First-principles data

PBEsol ΔSCF on r2SCAN geometries gives a Zr atom (bonded to 7 O at 2.05 to 2.49 Å; 2.3 Å from the defect's centre; 3.0 Å into the orthorhombic Hf0.5Zr0.5O2 from the electrode's outer plane that the polarization points towards) at an O vacancy (2.1 Å into the orthorhombic Hf0.5Zr0.5O2 from the electrode's outer plane that the polarization points towards) in a stack of W(001)/o-Hf0.5Zr0.5O2/W(001) heterostructure with excess O at an areal density of 6.0 nm⁻² (remark: atoms' shifts narrowly missed their lab check; one small model of the interface; the stack has a lower, rebuilt form; a final state screened by an electron from the metal, up to 1 eV under the poorly screened one; the oxide's binding energies are probably too high) a difference of the Zr 3d binding energy from that of gaseous ZrF4 (the solid's counted from the Fermi level, and the gas's from the vacuum level) of -9.50 eV.